Computed values

crystal & symmetry & theory & result \\
\hline
Tl$_{6}$TeO$_{12}$ & R-3, No. 148 & r²SCAN & Tl 6s electron count per atom (filled states) 0.8; Tl 6s-band center vs. VBM (occupied states) -5.01 eV; Tl 6p electron count per atom (filled states) 0.7; Tl 6p-band center vs. VBM (occupied states) -2.77 eV; Te 5s electron count per atom (filled states) 0.7; Te 5s-band center vs. VBM (occupied states) -9.08 eV \\
BaBi$_{4}$O$_{6}$Br$_{2}$ & I4/mmm, No. 139 & r²SCAN+rVV10 & Ba 5p electron count per atom (filled states) 5.9; occupied Ba 5p band center relative to the Fermi level -10.27 eV; Bi 6s electron count per atom (filled states) 1.7; occupied Bi 6s band center relative to the Fermi level -9.96 eV; Bi 6p electron count per atom (filled states) 1.5; occupied Bi 6p band center relative to the Fermi level -4.63 eV \\